Computed values

crystal	space group	theory	result
Cs2NiAs2	Cmcm	r²SCAN+rVV10	electron density-of-states effective mass 1.8 m0; conduction-band effective DOS at 300 K 6.2e+19 cm^-3; energy separation to the next conduction band 0.24 eV; hole effective mass 3.7 m0; hole density-of-states effective mass 6.4 m0; effective density of states in the valence band at 300 K 4e+20 cm^-3
InGaSe3	Cc	r²SCAN+rVV10	VB1–VB2 splitting 0.13 eV
Pb3AtBr5	C2/m	r²SCAN+rVV10	cell volume per atom 39.1 Å³/atom
Cu2Ga3	C2/c	DFT-r2SCAN	reflectivity (450 nm) 74 %; reflectivity (550 nm) 71 %; reflectivity (633 nm) 72 %; reflectivity (650 nm) 73 %
Tl2PdCl4	P4/mmm	r²SCAN+rVV10	VB1–VB2 splitting 0.68 eV
TaCuAu	P-6m2	DFT-r2SCAN	real part of the relative permittivity at 633 nm -0.99; dielectric loss factor ε″ at 633 nm wavelength 39
AlRu2O6	P321	DFT-r2SCAN	shortest Al–O distance 1.87 Å; shortest Ru–O distance 1.96 Å
Sc12C5S	C2/m	DFT-r2SCAN	N_3d(EF) of Sc in states/(eV·Sc atom) 0.54; N_2p(EF) of C in states/(eV·C atom) 0.045; N_3p(EF) of S in states/(eV·S atom) 0.016
Tl2Ni(H2P2O7)2·2H2O	P-1	r²SCAN+U+rVV10	hole effective mass at 16° from [1−10] 2.7 m0; hole effective mass at 13° from [110] 3.9 m0; mh at 2° to the (001) plane normal 12 m0
LaIn2Sb2	Cmcm	r²SCAN+rVV10	calculated energy gap 0.00 eV
Sr8CrRh3O16	I-42m	DFT-r2SCAN	Cr atomic magnetic moment μ(Cr) -1.70 Bohr magnetons
SrCaAsCl	R3m	r²SCAN+rVV10	cell volume per atom 28.4 Å³/atom
Zr3Pd2Zn	P4/mmm	DFT-r2SCAN	electronic density of states at the Fermi level N(EF) 0.90 per eV per atom
AgGaAt4	I-4	r²SCAN+rVV10	Vzz at the Ag nucleus 1.14 ×10²¹ V/m²; silver electric field gradient (EFG) asymmetry parameter 0.00; Vzz at the Ga nucleus 0.86 ×10²¹ V/m²; gallium electric field gradient (EFG) asymmetry parameter 0.00; magnitude of the Ga quadrupole coupling constant 3.57 MHz; position of the highest-frequency peak in the gallium NQR spectrum 1.78 MHz
(NH3OH)C3H2O2N9	P1	r²SCAN+rVV10	per-atom electron population of the occupied N(2p) states 3.1; mean energy of the filled nitrogen 2p states measured from the valence band edge -5.52 eV
Co2AsTe2	P63/mmc	r²SCAN+rVV10	per-atom electron population of the occupied Te(5s) states 1.9; normalized first moment of the occupied Te 5s projected density of states about EF -11.72 eV; per-atom electron population of the occupied Te(5p) states 4.1; normalized first moment of the occupied Te 5p projected density of states about EF -3.57 eV